Simulation summary

* CH2C(N)CHO adsorbed on Cu(111): r²SCAN+rVV10//rev-vdW-DF2 (remark: the same calculation in rev-vdW-DF2 missed its lab check) formation energy (against CH4(g), NH3(g), H2O(g) and H2(g)) 5.41 eV
* peroxide-type STH defect (q = +2) in a-InGaZnO (In/Ga/Zn = 5/1/6), on atoms within a few Å of an O site at the top of the valence band, originally bonded to Zn at 1.99 Å, Zn at 2.01 Å, In at 2.10 Å, Zn at 2.17 Å, Fermi level at the conduction band minimum, against the perfect film: HSE06 (relaxed in HSE06) (remark: a learned potential made the glass; not checked against measurements, and a related check on crystals missed; one site in one model) formation energy (charge +2) 3.30 eV